DFT results

[r2SCAN+rVV10] Cs2In2Br5Cl (I4mm, No. 107): ΔHf = -1.47 eV/atom
[r²SCAN] La2ZnO4 (Cmce, No. 64): ΔHf = -3.04 eV/atom
[r²SCAN] W2MnRuP4 (Pc): ΔHf = -0.46 eV/atom
[r²SCAN] Sr8Cu3In4N5 (Immm): ΔHf = -0.63 eV/atom
[GGA-PBE] K2AlF5 (P4/mmm): ΔHf = -3.23 eV/atom
[GGA-PBEsol] Li2GeVO5 (P4/nmm, No. 129): ΔHf = -2.14 eV/atom
[r2SCAN+rVV10] Cu2MnS2 (P-3m1): ΔHf = -0.52 eV/atom
[r2SCAN+rVV10] Ba2HgO2I2 (C2/m): ΔHf = -2.05 eV/atom
[r²SCAN] Hf2Au2Sn (P42/mnm): ΔHf = -0.43 eV/atom
[r²SCAN] Mn4Si (R-3m, No. 166): ΔHf = -0.01 eV/atom
[r2SCAN+rVV10] CsC6P (C2/m, No. 12): ΔHf = -0.06 eV/atom
[HSE] Na2PtS2 (Cmc21, No. 36): ΔHf = -1.01 eV/atom
[GGA-PBE] BaMnCl6 (R-3): ΔHf = -1.51 eV/atom
[HSEsol] CsYCdSe3 (Cmcm, No. 63): ΔHf = -1.57 eV/atom
[r²SCAN] HfZrSi4 (I-4m2): ΔHf = -0.61 eV/atom
[GGA-PBEsol] MgCoB (P4/nmm, No. 129): ΔHf = -0.25 eV/atom
[r2SCAN+U] Mn2GeRuO6 (R3): ΔHf = -1.77 eV/atom
[r²SCAN] Li2Th2CAs2 (R-3m, No. 166): ΔHf = -0.88 eV/atom
[r²SCAN] RbMo3S3 (P63/m, No. 176): ΔHf = -0.96 eV/atom
[r2SCAN+rVV10] CsLuZn3Se5 (R3m, No. 160): ΔHf = -1.26 eV/atom
[r²SCAN] Na2Li5Ca4Bi5 (I-4): ΔHf = -0.77 eV/atom
[r²SCAN] YAl(HF2)3F3 (R3): ΔHf = -3.04 eV/atom
[r²SCAN] PdIrF6 (R-3, No. 148): ΔHf = -1.59 eV/atom
[rev-vdW-DF2] PbLa2I2 (R-3m, No. 166): ΔHf = -1.16 eV/atom